formula & case & functional & remark & result \\
\hline
polar orthorhombic (Pca21) HfO2 & stress-free, uniform polarization reversal through the tetragonal structure & r2SCAN & the same calculation in r2SCAN+rVV10 missed its lab check; real films switch at far lower fields & intrinsic coercive field from the path's steepest slope (forward) 19.2 MV/cm; intrinsic coercive field from the path's steepest slope (backward) 19.4 MV/cm \\
Si(100)-(2×1):F with F–Si–Si–F dimers & C atom (in C2H6Ga; bonded to 3 H and Ga; one of 2 alike) of reacted GaMe3 (split into C2H6Ga (on Si) and CH3 (on Si)), coverage 0.85 × 10¹⁴ cm⁻² & r²SCAN on r²SCAN+rVV10 geometries & other products may be lower & Bader charge of C (ground state) -0.39 e; Bader charge of C (with the core hole, counting its charge) -1.24 e; adsorbate's gain of Bader electrons with the core hole (which overstates the charge transfer) 0.30 \\
SiMe2(NMe2)2 adsorbed on a free monolayer of h-BN & 0.74 intact molecules per nm² & ωB97M-V//r²SCAN+rVV10 & not checked against measurements & adsorption energy (negative if bound) -0.60 eV \\
InGaZnO4 in the amorphous phase & O atom (bonded to 1 In, 1 Ga and 2 Zn; 2.98 Å from the defect) at interstitial H (charge +1; as a hydroxyl; nearest metals Ga at 2.4 Å, Zn at 2.5 Å, Zn at 2.7 Å, Zn at 2.8 Å and Ga at 2.9 Å) & HSE06 on r²SCAN geometries & such values missed their lab check; a learned potential made the glass; includes a lasting rearrangement of the glass & quadrupole coupling C_Q of ¹⁷O -2.85 MHz \\
F-adsorbed cubic TaN(100) (θ = 20.8 F/nm², initially adsorbate-free surface) & surface unit cell of 0.77 nm² & r²SCAN+rVV10 & a rebuilt layer, which a real surface needn't reach; from a provisional projection; r2SCAN+rVV10's magnetism here may be an artefact; the slab may be too thin; the starting surface has a lower form & mean F-Ta ICOHP (added F bonded to 2 Ta, with at least one of those over 0.6 Å above it) -3.91 eV; mean F-Ta bond order ICOBI (added F bonded to 2 Ta, with at least one of those over 0.6 Å above it) 0.37 \\
(La, Al) co-substituted perovskite SrTiO3 (1 La on Sr sites and 1 Al on Ti sites per 4 formula units) & lowest arrangement found, (001) film clamped to the lattice of SrRuO3, space group P1, pseudocubic axes a ≤ b & PBEsol on r²SCAN+rVV10 geometries & not checked against measurements; for one orientation of the dopants & mean Born effective charge of Ti along a 6.47 e; mean Born effective charge of Ti along b 6.32 e; mean Born effective charge of Ti along c 6.59 e; mean Born effective charge of Al along a 3.90 e; mean Born effective charge of Al along b 3.93 e; mean Born effective charge of Al along c 3.99 e \\
amorphous In-Ga-Zn-O (In:Ga:Zn = 1:1:4) & O vacancy (charge +1; the missing O was bonded to 1 Ga and 3 Zn; nearest metals Ga at 1.7 Å, Zn at 1.7 Å, Zn at 2.2 Å, Zn at 2.6 Å and Zn at 2.9 Å) & HSE06 on r²SCAN geometries & not checked against measurements; a learned potential made the glass; this form is never the stable one in HSE06 & standard deviation of the whole ESR pattern from In, Ga and H hyperfine splittings 98.8 mT; standard deviation of the whole ESR pattern from In, Ga and H hyperfine splittings (without the nucleus that adds most) 4.6 mT; participation ratio of the spin (as a share of a cell of about 160 atoms) 0.035 \\
ferroelectric o-phase (Pca21) Hf0.5Zr0.5O2 (001) layer between two grounded Mo (110) contacts & 8 cation planes thick, ordered alloy, bcc Mo strained to fit the film, abrupt single-domain model, polarization counted from cubic fluorite, with 1/2 H added for each outermost cation at its top interface, polarized away from the top interface, at the interface that the polarization points toward & r²SCAN+rVV10 & not checked against measurements; the film reconstructed here & areal density of contacts from the film's O to the electrode's Mo 11.4 per nm²; shortest length of contacts from the film's O to the electrode's Mo 2.10 Å; mean length of contacts from the film's O to the electrode's Mo 2.17 Å; areal density of contacts from the film's Hf to the electrode's Mo 15.1 per nm²; shortest length of contacts from the film's Hf to the electrode's Mo 2.78 Å; mean length of contacts from the film's Hf to the electrode's Mo 3.33 Å \\
an isolated pair of neutral Rb and Bi atoms & lowest electronic state found, spin-unrestricted & scalar-relativistic LDA & unlike r2SCAN's & net number of unpaired spins (2.4 Å apart) 0.00 \\
amorphous In-Ga-Zn-O (In:Ga:Zn = 2:1:1) & In atom (with a share of the trapped electrons; neighbours O at 2.17, 2.30, 2.33, 2.36 and 2.43 Å; nearest metal Ga at 2.76 Å; 2.96 Å from the defect) at interstitial H (charge -1; as a hydroxyl; nearest metals Zn at 2.5 Å, Ga at 2.8 Å, In at 2.8 Å, In at 3.0 Å and In at 3.0 Å) & r2SCAN & such values missed their lab check, which had only other elements; a learned potential made the glass; it may ionize in a larger cell; metals trap two of the electrons, and in HSE06 such forms are almost never as stable as charge +1 & quadrupole coupling C_Q of ¹¹⁵In -240 MHz; field-gradient asymmetry η 0.42 \\
reaction Al(iPr-amd)(C2H5)2* → Al(iPr-amd)(C2H5)* + C2H5* on Al/Co-terminated CoAl(110) & iPr-amd: N,N'-diisopropylacetamidinate & RPBE//rev-vdW-DF2 & the saddle has no imaginary mode on a rigid slab; the reactant is unbound in this method, so this means little & activation barrier from the adsorbed reactant 0.35 eV \\
pre-reaction complex of the gas-phase oxidative addition Co(CO)3 + Si2H6 → Co(SiH3)2(CO)3 & doublet state & PW6B95-D3(BJ)//ωB97X-D3(BJ) & not checked against measurements & enthalpy at 298 K relative to the separated reactants -49.9 kJ/mol \\
the gas-phase dissociation TaCl5(OH2)⁺ → TaCl4(OH2) + Cl⁺ & - & ωB97M-V//ωB97X-D3(BJ) & not checked against measurements & dissociation energy at 0 K 6.71 eV \\
acetylacetone (enol) adsorbed on fluorinated α-Al2O3(0001), with 15.3 bridging F per nm² & 0.73 intact molecules per nm² & RPA@PBEsol//r²SCAN+rVV10 & not checked against measurements & adsorption energy (negative if bound) -0.31 eV \\
gaseous InC4H12NO in the saturated vapor over solid In2(C2H6NO)2(Me)4 (C2H6NO has SMILES CN(C)[O-]) & molecular crystal, space group P21/c, 2 formula units per primitive cell, hypothetical packing copied from the Ga analogue & PBE0-D4//rev-vdW-DF2 & the same calculation in rev-vdW-DF2 missed its lab check on differences between like compounds; melting and decomposition are ignored; this method overstates metal-organics' vapor pressures, on average over tenfold; the real compound may be bridged, and far less volatile & mole fraction (at the temperature where the vapor pressure is 1 Torr) 7.2e-06 \\
F_ad on NiSi(111) (mixed Ni/Si termination) & axes b < a < c, the most weakly bound atom of an adsorbed layer of 10.4 F atoms/nm² (8 per cell), with the others left on the surface, most stable site & rev-vdW-DF2 & metastable, as a structure with a displaced host atom lies lower & largest displacement of a host atom (in the cell, from all its F atoms together) 0.48 Å; strain energy of the host lattice (in the cell, from all its F atoms together) 1.70 eV \\